First-principles data

| formula | symmetry | method | result |
|---|---|---|---|
| HfTiGeSi3 | C2 | PET-OMat-S (machine-learned potential) | modulus of rigidity (Hill average) 88.54 GPa; VRH Young's modulus 215.9 GPa; Hill-averaged Poisson ratio 0.219; vL (polycrystal) 6.045 km/s; polycrystalline transverse sound velocity 3.625 km/s; θD from elastic constants 476.4 K |
| scandium aluminum bismuth oxide (Sc₂AlBiO₆) | R3 | MACE-MPA-0 (machine-learned potential) | modulus of rigidity (Hill average) 69.97 GPa; VRH Young's modulus 180.2 GPa; stiffness matrix element C11 269.0 GPa; stiffness matrix element C12 123.1 GPa; stiffness matrix element C13 78.54 GPa; stiffness matrix element C33 202.7 GPa |